Computed values

compound & space group & functional & result \\
\hline
BaYAu2Si2 & P-3m1, no. 164 & r²SCAN & mass density 7.84 g cm⁻³; signed distance to the hull of all other phases (positive above) 16 meV per atom; energy of cohesion 4.52 eV/atom; density of states at the Fermi level 0.42 per eV per atom \\
CaPdSb & Pnma, no. 62 & r2SCAN+rVV10 & total magnetic moment per atom 0.0 μ_B/atom \\